DFT results

Crystal  Space group  Functional  Density of states at the Fermi level [per eV per atom]
CoPt5Sb  P4/mmm  DFT (r2SCAN)  0.46